Task: estimate the r2SCAN+rVV10 result for indium monoselenide (0001) [P6̄m2] with a copper(110) [Fm3̄m] overlayer, fit 2 (remark: this method failed a lab check: work of separation).
Answer: ideal work of separation (W_sep) 0.896 J m⁻²

Q: What does r2SCAN+rVV10 give for boron nitride (110) [F4̄3m] with a silver(111) [Fm3̄m] overlayer?
A: The shortest interatomic distance across the interface is 2.41 Å and the interface dipole is 0.319 eV.

Task: estimate the r2SCAN+rVV10 result for GeAsSe(001) [Pnna] with a zirconium dihydride (112) [I4/mmm] overlayer, fit 2.
Answer: shortest interatomic distance across the interface 2.40 Å and interface dipole -1.74 eV

Q: What does r2SCAN+rVV10 with HSE06 band edges give for a boron arsenide (110) [F4̄3m]/beryllium sulfide (110) [F4̄3m] junction?
A: The valence band step from BeS to BAs is 2.56 eV and the conduction band step from BeS to BAs is 0.239 eV.

Task: estimate the r2SCAN+rVV10 with HSE06 band edges result for Fd-3m ZnRh2O4(100) on F-43m InP(100), fit 2.
Answer: valence band step from InP to ZnRh₂O₄ -0.999 eV and conduction band step from InP to ZnRh₂O₄ 0.553 eV

Q: What does r²SCAN give for La₅Ga₂Bi in I4/mcm?
A: The maximum on-site magnetic moment is 0.09 μB, the spontaneous magnetization is 0.04 T, the abs(P(E_F)) is 22 % and the FM stabilisation energy against the most favourable competing order is 10 meV per magnetic atom.

Task: estimate the r2SCAN+rVV10 with HSE06 band edges result for a nickel monoaluminide (110) [Pm3̄m]/strontium titanate (110) [Pm3̄m] stack (remark: this method failed a lab check: a barrier's change between two metals on one substrate).
Answer: n-SBH 0.141 eV and p-SBH 3.19 eV

Q: What does r2SCAN+rVV10 with HSE06 band edges give for a Th₃Sb₄(110) [I4̄3d]/gallium arsenide (110) [F4̄3m] junction?
A: The valence band step from GaAs to Th₃Sb₄ is 0.252 eV and the conduction band step from GaAs to Th₃Sb₄ is -0.919 eV.

Task: estimate the r²SCAN result for AlCo on amorphous HfO2 (remark: a learned potential made the glass).
Answer: work function of the separated electrode 4.18 eV and unrelaxed interfacial separation energy per unit area 2.38 J m⁻²

Task: estimate the r2SCAN+rVV10 result for molybdenum ditelluride (0001) [P6₃/mmc] with an indium nitride (0001)A [P6₃mc] overlayer.
Answer: ideal work of separation (W_sep) 0.866 J m⁻² and shortest interatomic distance across the interface 1.99 Å

Task: estimate the r2SCAN+rVV10 result for barium titanate (010) [Amm2] with an indium phosphide (110) [F4̄3m] overlayer.
Answer: ideal work of separation (W_sep) 1.12 J m⁻², shortest interatomic distance across the interface 2.22 Å and interface dipole 1.56 eV

Task: estimate the r2SCAN+rVV10 result for HgCdTe₂(100) [P4̄m2] [zincblende (110)] with a La₂BiO₂(103) [I4/mmm] overlayer (remark: this method failed a lab check: work of separation).
Answer: ideal work of separation (W_sep) 0.539 J m⁻²